[r2SCAN+D3(BJ)] GaVO4 (F-43m) (remark: without LO-TO splitting): highest zone-center phonon frequency = 1048 cm⁻¹
[rev-vdW-DF2] HfSTe (P63mc) (remark: without LO-TO splitting): highest zone-center phonon frequency = 281 cm⁻¹